Computed values

orthorhombic LaScO3 [Pnma], +2% biaxial strain in the (001) plane | PBEsol | conduction-band effective mass 1.32 m0
ordered Ta₀.₅Nb₀.₅C [Pmm2] | MACE-MPA-0 (machine-learned potential) | isotropic shear modulus μ (Hill approximation) 87.63 GPa | E_Hill 240.7 GPa | Hill-averaged Poisson ratio 0.373 | vL (polycrystal) 6.409 km s⁻¹ | shear sound speed (polycrystalline) 2.884 km s⁻¹ | elastic Debye temperature θD 426.1 K
rock-salt rubidium chloride | GW (G₀W₀@LDA) | computed energy band gap 7.7 eV; vs experimental value: band gap 8.29 eV
MgHfSi₂O₇ [C2] | PBE | minimum first-shell distance around Hf 2.050 Å | longest Hf–neighbour distance in the first coordination sphere 2.151 Å
tetragonal germanium dioxide, +1.5% biaxial strain in the (001) plane | PBE | lowest Γ-point phonon frequency excluding acoustic modes (imaginary reported as negative) 156.7 cm⁻¹
Fe₂Co₃Ni₃ intermetallic [P-4m2], -2% biaxial strain in the (001) plane | PBE | perpendicular strain ε⊥ along the (001) normal 2.389 %
hafnium disulfide (HfS₂) [P6₃mc] | SevenNet-l3i5+D3(BJ) (machine-learned potential) | bulk modulus 42 GPa; vs experimental value: HfS2 (P-3m1): bulk modulus 31.9 GPa
aluminum dichloride (AlCl₂) [Pnna] | HSE06@PBE | computed energy band gap 4.2 eV